We ran r2SCAN+rVV10 on In5Te6 (#12) (remark: metallic, and in good metals electrons carry most of the heat) and found that its Pugh ratio (K/G) is 1.90, its longitudinal wave speed cL is 3.34 km/s, its S-wave velocity VS is 1.86 km/s, its Debye velocity is 2.07 km/s, its Debye temperature TD is 198 K and its minimal lattice thermal conductivity (k_min) is 0.40 W/(m K).